Calculated properties

Al1 Ca2 S5 Sc1 (space group Cmc2₁); DFT-r2SCAN; average electron effective mass 0.65 m0
Br4 Rb1 Tl2 (space group P2/m); r²SCAN+rVV10; average electron effective mass 3.30 m0
C₁₇H₁₂Cl₂N₂O₂Pb (space group P-1); r²SCAN+rVV10; average electron effective mass 11.00 m0
As1 Se2 (space group C2/m); r²SCAN+rVV10; average electron effective mass 0.27 m0
Ga4 Mn1 S8 Zn1 (space group P-4); DFT-r2SCAN; average electron effective mass 0.70 m0
Er1 Li3 Pm2 Se6 (space group C2/m); DFT-r2SCAN; average electron effective mass 0.45 m0
C17H13NOS2 (space group P-1); r²SCAN+rVV10; average electron effective mass 3.40 m0
Ba2 Sn1 (space group Pnma); DFT-r2SCAN; average electron effective mass 0.30 m0
Dy3 Li4 Sc1 Se8 (space group R-3m); DFT-r2SCAN; average electron effective mass 0.63 m0
Ag3 Al1 Se3 (space group P2₁/c); r²SCAN+rVV10; average electron effective mass 0.30 m0
K2 Li1 O4 Re1 (space group I-4); DFT-r2SCAN; average electron effective mass 7.10 m0
C₄H₄N₄O₈ (space group P-1); r²SCAN+rVV10; average electron effective mass 13.00 m0